Computed values

* single Si vacancy in the near-interface region of SiO2 on (110)-oriented Si, Δz = 4.7 Å into Si from interface 1, site with coordination 4 (all Si): HISS (remark: one site in one model; one charge is only metastable; a nearby site is lower; a lower state of another sort isn't counted; the same calculation in HSE06 missed its lab check) transition level above valence band of Si (+2/+1) -0.12 eV
* Mo(HN(CH3)2)(N(CH3)2)N adsorbed on Mo/N-terminated β-Mo2N(001): rev-vdW-DF2 (remark: this method missed its lab check) formation energy (against Mo(s), CH4(g), NH3(g) and H2(g)) 1.87 eV
* bixbyite In2O3 (Ia-3), interstitial Mg, in the lowest form on its migration path: PBEsol (remark: not checked against measurements) lowest principal value of the elastic dipole (positive if it expands the crystal) (charge +2, Fermi level at the valence band top) 6.7 eV, middle principal value of the elastic dipole (positive if it expands the crystal) (charge +2, Fermi level at the valence band top) 6.7 eV, highest principal value of the elastic dipole (positive if it expands the crystal) (charge +2, Fermi level at the valence band top) 10.6 eV
* the aqueous half-reaction [Ir(OH)5(H2O)]⁻ + H⁺ + e⁻ ⇌ [Ir(OH)4(H2O)2]⁻: ωB97M-V/C-PCM//B3LYP-D4 with no outer waters (remark: the same calculation in ωB97M-V/SMD missed its lab check) standard reduction potential vs SHE 0.35 V